First-principles data

Crystal & Symmetry & Functional & Calculated absorption threshold measured from the band-gap energy [eV] & Direct absorption edge (α = 10 μm⁻¹) [eV] & Absorption coefficient at 589 nm from direct transitions [per μm] & Maximum theoretical PV efficiency for a 0.5-micrometer-thick absorber (direct absorption only) [%] \\
\hline
Na$_{2}$SrMnBr$_{8}$ & P2/m & r²SCAN+U+rVV10 shifted to the HSE06 gap & 0.19 & 0.97 & 20 & 17.1 \\
Ca$_{2}$GaSbSe$_{5}$ & Cmc2$_{1}$ & r²SCAN+rVV10 shifted to the HSE06 gap & 0.66 & 2.49 & 1.2 & 14.6 \\